DFT results

r2SCAN+rVV10 predicts that the band of the bend of OH bonded to Si (mixed with the motion of the slab's own bonds; the 2nd highest in wavenumber of 3 such; one mode per cell) at the reacting site before the step Hf-O-H* + HfCl4 → Hf-O-HfCl3* + HCl (earlier: HfCl4 binds at O-H and loses Cl as HCl, then H2O replaces the grafted group's Cl with OH, releasing HCl (three times)) on OH-terminated α-cristobalite SiO₂(101) with 4.9 single Si-OH groups per nm² (supercell cross-section 1.6 nm²) (remark: not checked against measurements) has an integrated IR absorption intensity per cell, polarised along the surface normal of 5.6 km/mol.

r2SCAN+rVV10 predicts that the band of the symmetric N-H stretch of weakly hydrogen-bonded NH2 bonded to Si (9 modes per cell) on β-Si3N4(0001) with 6.0 NH2 and 6.0 NH per nm² (1.5 nm² cell) (remark: not checked against measurements) has an integrated IR absorption intensity per cell, polarised along the surface normal of 0.2 km/mol.

PBEsol predicts that the band of the bend of SiH bonded to Ge and two Si (2 modes per cell) at the reacting site after the step SiH2Cl2(g) → SiHCl2* + H* (at the two atoms of one dimer (bare Si and bare Ge)) on bare Si(001) slab with the (2×1) reconstruction (supercell cross-section 2.4 nm²) (remark: not checked against measurements; the product may have lower forms; rough, from few k-points) has an IR intensity per cell summed over both in-plane directions of 550 km/mol.

rev-vdW-DF2 gives the band of the umbrella of CH3 bonded to Si (3 modes per cell) at the reacting site after the step Ge-H* + SiMe3(NMe2) → Ge-SiMe3* + HNMe2 on Ge(100)-(2×1):H with one H bonded to each Ge of every dimer (supercell cross-section 1.3 nm²) (remark: not checked against measurements; the product may have lower forms) an integrated IR absorption intensity per cell, polarised along the surface normal of 4.5 km/mol.